crystal	space group	system	experiment	method	remark	total magnetic moment per atom [μB/atom]
NaRuO2	R-3m	-	-	r2SCAN	-	0.2
O3-KCrS2	-	-	-	PW91	-	0.8
Cr	-	slab cut parallel to the (001) plane, thickness ~10 Å, Ni replacing the outermost Cr atoms	-	PBEsol	doubtful	0.2
CeB6	Pm-3m	-	-	LDA	-	0.1
MnAlGe	-	slab cut parallel to the (100) plane, thickness ~10 Å, Cr replacing the outermost Mn atoms	-	vdW-DF2	-	0.8
ordered Hf0.5Ti0.5Si	-	slab cut parallel to the (010) plane, thickness ≈ 10 Å, indices referred to the ordered cell, Ta substituted for the outermost Hf	-	PBE	-	0.0
MnCoNi6	P4/mmm	-	-	PBE	-	1.1
MnCoPdNi	Pmm2	(110) facet, 4.2 Å thick film	-	PBE	-	1.7
TiRuO4	Cmmm	-	-	PBE	-	0.2
AuCuFe2Bi2	-	slab cut parallel to the (001) plane, thickness ~8 Å, P replacing the outermost Bi atoms	-	PBEsol	-	1.1
MoSn2S6	C2/m	free-standing 2D crystal, N = 2 layers	-	HSE03	-	0.0
PtNi6	C2/m	(100) facet, 15.0 Å thick film	-	PBE	-	0.6
monoclinic Cr3Se4	-	(001) facet, 17.2 Å thick film	-	PBE	-	1.4
L10 NiPt	P4/mmm	-	NiPt (disordered, Fm-3m): saturation moment per atom 0.25 μB (disordered, vibrating sample magnetometer)	PBE	-	0.5
CoAg	R-3m	(10-10) facet, 6.2 Å thick film	-	PBEsol	-	0.9
CoSnO3	R-3	-	-	LDA	-	0.6
L12 Ni3Fe	-	(111) facet, 8.2 Å thick film	-	PBE	-	1.2
gamma-Ni	-	(111) facet, 18.0 Å thick film	-	PBEsol	doubtful	0.6
RbFeS2	C2/c	(001) surface, 4.8 Å film	-	HSE06	-	0.8
MnIrBr6	C2/c	-	-	HSE06	-	0.5
Co4Pt2Ni	C2/m	(100) facet, 4.2 Å thick film	-	PBEsol	-	1.3
corundum V2O3	-	(0001) facet, 4.7 Å thick film	-	PBEsol	-	0.8
CoNiAl2	Cmcm	(001) facet, 4.1 Å thick film	-	PBE	-	0.0
AlFe	Pm-3m	(110) facet, 6.0 Å thick film	-	PBE	-	0.8